DFT results

| formula | case | method | remark | result |
|---|---|---|---|---|
| 1L-WSeS/1L-PtTeSe | - | r²SCAN+rVV10 with HSE06 band edges | - | CBO (WSeS relative to PtTeSe) 0.515 eV |
| BiSb on amorphous HfO2 | - | r²SCAN | a learned potential made the glass | work function of the separated electrode 4.172 eV; ideal work of separation with unrelaxed surfaces 0.246 J/m² |
| O-terminated diamond(111) covered by PtSn4 | - | r²SCAN with HSE06 band edges | this method failed its lab check | n-SBH 4.16 eV; p-SBH 1.14 eV |
| interfacial tellurium impurity on germanium lattice sites, NiGe(001) on Ge(001) | 1.03×10¹⁴ per cm² | HSE | the contact is strongly strained; the reference site may not be converged; an idealized interface; the same calculation in r2SCAN failed its lab check | ΔE_seg (bulk Ge → interface) -2.56 eV; energy of segregation to the interface from within NiGe -1.28 eV; impurity energy in bulk NiGe relative to bulk germanium -1.28 eV |
| SiO2(101) (I-42d) on top of NiTiO3(0001) | - | r²SCAN+rVV10 with HSE06 band edges | - | VBO (SiO2 relative to NiTiO3) -0.68 eV; CBO (SiO2 relative to NiTiO3) 2.98 eV |
| YPt2(100) on top of ZrSi(010) | - | r²SCAN+rVV10 | - | W_sep 3.72 J/m²; minimum interfacial distance 2.47 Å; interfacial contact potential -0.07 eV |
| TaIrTe4 in bilayer form | - | r²SCAN+rVV10 | this method failed a lab check: work of separation | work of separation W_sep 0.355 J/m² |
| CrN(100) on top of CuCrO2(1-102) | - | r²SCAN+rVV10 | - | W_sep 2.54 J/m²; minimum interfacial distance 1.96 Å; interface dipole barrier -0.19 eV |
| single-layer HfS2/Co(10-10) interface | - | r²SCAN+rVV10 | - | work of separation without relaxation 1.410 J/m²; sheet-to-surface distance 1.701 Å; work function Φ of the contact 4.838 eV; E_vac(with sheet) − E_vac(without sheet) 0.149 eV |
| ZnSnAs2(100) on top of MgSiAs2(001) | - | r²SCAN+rVV10 | - | minimum distance across the interface 2.36 Å |
| Sn(100) coating on YB6(111) (calcium hexaboride type) | - | r²SCAN+rVV10 | - | W_sep 0.95 J/m²; work of adhesion (limited to the metal's work of cohesion) 0.95 J/m²; Young contact angle θ_Y 53 °; separation between the metal and substrate slabs 2.26 Å |
| ZrGa2 on ZnTe(110) | - | r²SCAN | - | interfacial energy σ 0.86 J/m² |
| Tl(0001) coating on HfO2(210) (polar orthorhombic hafnia structure) | - | r²SCAN+rVV10 | this method failed a lab check: a work of adhesion's change between two substrates | W_sep 0.67 J/m²; work of adhesion (limited to the metal's work of cohesion) 0.67 J/m²; Young contact angle θ_Y 65 ° |
| a-Sm0.9Nb0.1O1.6/GaN | - | r²SCAN with hybrid band edges | a learned potential made the glass; 4f levels left out | VBO (GaN relative to Sm0.9Nb0.1O1.6) 0.943 eV |
| amorphous Si0.6Ga0.4O1.8 on 4H-SiC | - | r²SCAN | a learned potential made the glass | density of the insulating layer 2.981 g cm⁻³; insulator ε_∞ 2.413 |
| AlInN2(110) [wurtzite (10-10)] on top of AgScSe2(10-10) | - | r²SCAN+rVV10 with HSE06 band edges | - | VBO (AlInN2 relative to AgScSe2) -1.47 eV; CBO (AlInN2 relative to AgScSe2) -0.31 eV |
| junction between Al0.875Ga0.125As0.625Sb0.375 and Ga0.625In0.375As grown on InP(001) | - | HSE06 with spin–orbit coupling | - | CBO (Ga0.625In0.375As relative to Al0.875Ga0.125As0.625Sb0.375) -0.820 eV; VBO (Al0.875Ga0.125As0.625Sb0.375 relative to Ga0.625In0.375As) -0.090 eV; calculated energy gap of Al0.875Ga0.125As0.625Sb0.375 1.511 eV; calculated energy gap of Ga0.625In0.375As 0.602 eV |
| Ti2Ga3 on Si(111) | - | r²SCAN | - | interfacial energy σ 0.56 J/m² |
| SrMg(111)/La2O2S(0001) | - | r²SCAN+rVV10 with HSE06 band edges | this method failed a lab check: a barrier's change between two metals on one substrate | n-SBH 0.54 eV; p-SBH 3.54 eV |
| Ag3Sn(100) on top of RbMnF3(111) | - | r²SCAN+rVV10 | - | minimum interfacial distance 2.46 Å; interface dipole barrier -0.49 eV |
| B in place of Si at the interface of CoSi2(111) on Si(111), type A | 1.95×10¹⁴ per cm² | r²SCAN | another sort of site lies lower; a nearly equal site gives another shift; the contact is strongly strained; a lone dopant may differ; an idealized interface; this method failed its lab check | total energy with the impurity replacing Si in the interior of Si minus that with it at the main interface site 0.47 eV; energy change on moving the solute from the main interface site to a substitutional site in the 6th Si atomic layer 0.31 eV; energy for Si-site substitution in the third atomic layer of Si with respect to the main interfacial site 0.00 eV; energy for Si-site substitution in the second atomic layer of Si with respect to the main interfacial site 0.01 eV; energy on the substitutional site in the first atomic layer of Si relative to the main interface site 0.32 eV; total energy with the impurity replacing Si in the first atomic layer of CoSi2 minus that with it at the main interface site 0.74 eV |
| Ag(001) coating on LiTaO3(10−10) (lithium niobate type) | - | r²SCAN+rVV10 with HSE06 band edges | - | n-SBH 1.49 eV |
| Ni2Si(101) on top of LaGa2(0001) | - | r²SCAN+rVV10 | - | W_sep 3.00 J/m²; minimum interfacial distance 2.58 Å; interfacial contact potential 1.56 eV |
| a-Ca0.9Si0.1O1.1/4H-SiC | - | r²SCAN with hybrid band edges | a learned potential made the glass; this method failed a lab check: barrier for electrons | CBO (Ca0.9Si0.1O1.1 relative to 4H-SiC) -0.571 eV |